Computed values

Compound & Space group & Case & Theory & Result \\
\hline
InAlOs2O8 & P-1 & - & MACE-MPA-0 (machine-learned potential) & transverse acoustic velocity vT in polycrystalline form 3.096 km/s; θD from the mean sound velocity 462.3 K \\
V2MoPd & P4/nmm & - & MACE-MPA-0 (machine-learned potential) & frequency of the lowest Γ-point optical mode (negative values denote imaginary frequencies) 67.42 1/cm \\
InGaBi2S2 & Cm & +3.38% shear strain between [001] and [010] & rVV10 & strain energy 1.556 meV per atom; τ 0.500 GPa \\
InHfTaC & P-6m2 & - & PET-MAD-S 1.6 (machine-learned potential) & formation enthalpy -0.7 eV atom⁻¹ \\